{"formula": "OH⁻/N(CH₃)₄⁺ etching of the Ge-H bond of the GeH₂(SiH₃)-H cluster (model for SiGe) in water", "case": "3 more waters included explicitly, 1 mol dm⁻³ etchant with its components already associated, proceeds directly with no adduct", "xc": "PBE0-D3(BJ)/SMD//B3LYP-D4", "remark": "this method missed its lab check; no saddle was found, so a constrained structure stands in for it", "free energy of TS1 (forming Ge-O, breaking Ge-H) relative to isolated reactants at 25 °C [kJ/mol]": 118.7}
{"formula": "acetylacetone (enol) adsorbed on bare tetragonal SrTiO3(001), SrO-ended", "case": "coverage 0.83 per nm², reacted: split into C5H7O2 (on Sr) and H (on O), 1 O-H bond opened", "xc": "r2SCAN+rVV10", "remark": "the real surface's reconstruction is left out; other products may be lower", "adsorption energy of the reacted state relative to the gas-phase molecule (negative if exothermic) [eV]": -2.52}
{"formula": "(100) germanium with a 2×1 dimer reconstruction and every dimer atom singly H-terminated", "case": "etch step (*Ge)2(*GeH)Ge• + NF3(g) → (*Ge)2(*GeH)GeF + NF2(g) (the dangling bond taking F from NF3), 1.28 nm² surface cell", "xc": "r2SCAN+rVV10", "remark": "not checked against measurements", "E_ads = E(surface + reactant) − E(surface) − E(reactant) [eV]": -0.16, "reaction energy from separated reactants to separated products [eV]": -2.28, "E(adsorbed products) − E(separated reactants) [eV]": -2.45, "desorption energy of the gas-phase product [eV]": 0.16}
{"formula": "gaseous Hf(MeCp)", "case": "name: (methylcyclopentadienyl)hafnium", "xc": "binary-encounter-Bethe (BEB) theory on G0W0 levels//ωB97X-D3(BJ)", "remark": "not checked against measurements", "total ionization cross section at an incident electron energy of 8 eV [Å²]": 1.83, "total ionization cross section at an incident electron energy of 10 eV [Å²]": 3.66, "total ionization cross section at an incident electron energy of 12 eV [Å²]": 5.51, "total ionization cross section at an incident electron energy of 15 eV [Å²]": 8.13, "total ionization cross section at an incident electron energy of 20 eV [Å²]": 12.5, "total ionization cross section at an incident electron energy of 30 eV [Å²]": 18.0}
{"formula": "indium gallium oxide (amorphous, 1 In per 1 Ga)", "case": "In atom (bonded to 4 O at 2.03 to 2.20 Å), quenched structure 6, no defects", "xc": "HSE06 on r2SCAN geometries", "remark": "such values missed their lab check, which had only other elements; a learned potential made the glass; the sign means little, as η is near 1", "C_Q(¹¹⁵In) [MHz]": 209}
{"formula": "gaseous IrH(CO)4", "case": "name: tetracarbonylhydridoiridium", "xc": "G0W0@ωB97X-D3(BJ)//ωB97X-D3(BJ)", "remark": "not checked against measurements", "negative of the energy of occupied level 1 relative to vacuum, counted from the highest, degenerate levels grouped [eV]": 9.0, "negative of the energy of occupied level 2 relative to vacuum, counted from the highest, degenerate levels grouped [eV]": 10.9, "negative of the energy of occupied level 3 relative to vacuum, counted from the highest, degenerate levels grouped [eV]": 11.9, "negative of the energy of occupied level 4 relative to vacuum, counted from the highest, degenerate levels grouped [eV]": 16.0, "negative of the energy of occupied level 5 relative to vacuum, counted from the highest, degenerate levels grouped [eV]": 16.3, "negative of the energy of occupied level 6 relative to vacuum, counted from the highest, degenerate levels grouped [eV]": 16.7}
{"formula": "magnesium zinc selenide MgZn₇Se₈", "sg": "F4̄3m", "case": "arsenic dopant on a magnesium site, ordered phase of the alloy", "xc": "G₀W₀@r2SCAN + r2SCAN relaxation energies", "remark": "the host's gap may be too narrow; not converged with the cell's size; not checked against measurements", "ε(+/0) − Ev [eV]": 2.18, "ε(0/-) − Ev [eV]": 2.48}
{"formula": "4H-SiC", "sg": "P63mc", "case": "Si on C's site next to Ti on Si's site, 4H polytype, charge +3, spin 1/2, on the quasi-cubic site of C and the quasi-cubic site of Si, about Cs symmetry, nucleus: Si with 4 C at 1.88 to 1.91 Å, 5.08 Å from the atom with the most spin, mean of 2 alike", "xc": "r2SCAN on HSE06 geometries", "remark": "the ground state is unsure; the isotropic part lacks core polarization", "²⁹Si isotropic hyperfine coupling constant [MHz]": -15.1, "anisotropic ²⁹Si hyperfine constant b (A∥ = a + 2b) [MHz]": -2.56}
{"formula": "amorphous 3:2:1 indium-gallium-zinc oxide", "case": "O atom (bonded to 2 In, 1 Ga and 1 Zn; to 3 In and 1 Ga without the defect; 2.39 Å from the defect) at interstitial H (charge -1; as H on metal; nearest metals In at 1.9 Å, In at 2.2 Å, In at 2.7 Å, In at 2.8 Å and Ga at 2.9 Å)", "xc": "r2SCAN", "remark": "not checked against measurements; a learned potential made the glass; usually not the lowest form at this charge; without the cell's charged background, about 0.2 eV higher per unit of positive charge; with the core hole its sign may differ", "initial-state O 1s core-level shift (CLS) from the mean O binding energy in the defect-free film [eV]": -0.34, "initial-state O 1s core-level binding energy shift relative to the same atom in the defect-free structure [eV]": -0.26}
{"formula": "gallium zinc oxide (amorphous, 1 Ga per 2 Zn)", "case": "O atom (bonded to 4 Zn; 3.07 Å from the defect) at interstitial H (charge +1; as a hydroxyl; nearest metals Ga at 2.4 Å, Zn at 2.5 Å, Zn at 2.5 Å, Zn at 2.7 Å and Zn at 2.7 Å)", "xc": "r2SCAN", "remark": "not checked against measurements; a learned potential made the glass; includes a lasting rearrangement of the glass; without the cell's charged background, about 0.2 eV higher per unit of positive charge; with the core hole its sign may differ", "initial-state O 1s core-level shift (CLS) from the mean O binding energy in the defect-free film [eV]": -0.32, "initial-state O 1s core-level binding energy shift relative to the same atom in the defect-free structure [eV]": -0.09}
{"formula": "the reaction HCHO* → HCO* + H* on Ru(0001) precovered with 5.9 C2H5 per nm²", "case": "1.02 nm² cell", "xc": "optB88-vdW//rev-vdW-DF2", "remark": "not checked against measurements; the layer rearranges into a higher form than its reference, and a lower one may exist; an adsorbed state may be short-lived", "energy change of the surface reaction, each species adsorbed on its own [eV]": -0.25}
{"formula": "(001)-oriented polar orthorhombic Hf₀.₅Zr₀.₅O₂ (space group Pca2_1) between short-circuited (110)-oriented tungsten electrodes", "case": "8 cation planes thick, ordered alloy, bcc W strained to fit the film, abrupt single-domain model, polarization relative to cubic fluorite, Ta replacing the metal in the top electrode's first plane, P pointing toward the top interface", "xc": "RPBE on r2SCAN+rVV10 geometries", "remark": "not checked against measurements", "change in the top-interface n-type Schottky barrier height relative to the unmodified interface [eV]": -0.56}
{"formula": "an extra Sb atom in amorphous La2O3", "case": "charge -1, Fermi level at mid-gap, mean over cells' lowest sites", "xc": "PBEsol on r2SCAN geometries", "remark": "not checked against measurements; a learned potential made the glass; the glass settled further in some cells; this method may prefer other sites", "E_sol vs. bulk Sb [eV]": 0.83, "solution energy relative to a free Sb atom [eV]": -2.27}
{"formula": "bare Ag(111) surface", "case": "ordered monolayer of the thiol C11H22S (R-SH → RS* + ½ H2, R = undec-10-enyl), areal density 4.63 nm⁻², 1-molecule supercell", "xc": "optB88-vdW on rev-vdW-DF2 geometries", "remark": "this kind of calculation missed its lab check; without the metal adatoms that real thiolates bind; such changes were mostly too negative; noisy by about 0.05 eV", "Φ_coated − Φ_uncoated [eV]": -0.23}
{"formula": "the reaction Si(CH3)2(CHCH2)* → Si(CH3)2* + CH2CH* on Al/Cu-terminated η2-CuAl(001) (axes b < c < a)", "xc": "optB88-vdW//rev-vdW-DF2", "remark": "the same calculation in rev-vdW-DF2 missed its lab check", "energy barrier for the surface reaction from the adsorbed initial state [eV]": 1.68}
{"formula": "gallium zinc oxide (amorphous, 5 Ga per 1 Zn)", "case": "O atom (bonded to 3 Ga; 2.16 Å from the defect) at an O vacancy (charge +2; the missing O was bonded to 3 Ga; nearest metals Ga at 2.2 Å, Ga at 2.3 Å, Ga at 2.4 Å, Ga at 2.9 Å and Ga at 3.3 Å)", "xc": "r2SCAN", "remark": "such values missed their lab check; a learned potential made the glass", "nuclear quadrupole coupling constant C_Q of ¹⁷O [MHz]": 6.19, "asymmetry parameter η of the electric field gradient tensor": 0.38}